Computed values

We ran r2SCAN+rVV10 on the (010) facet of As₂Ni₅ [Ibam, No. 72] (11.2 Å thick layer) and found that its E_vac − E_F is 4.68 eV.